First-principles data

* (010)-oriented La$_{6}$SbTe$_{3}$S$_{2}$ surface in No. 12, 19.6 Å film: hybrid DFT (HSE06) (remark: doubtful: it includes the strain energy of another functional's geometry) E$_{surf}$ 0.85 J m⁻²